According to r²SCAN, Tc2Si in Pnma, #62 has a calculated density of 9.16 g/cm3, an energy above the lowest-energy combination of other phases of 189 meV per atom, a cohesive energy E_c of 5.97 eV atom⁻¹ and an electronic DOS g(E_F) of 0.89 per eV per atom.